Calculated properties

low-cristobalite beryllium fluoride was studied in r²SCAN, where its energy of formation equals -3.50 eV/atom. Experimentally, BeF2 (amorphous) has a formation enthalpy of -244.3 kcal/mol (298 K, glassy).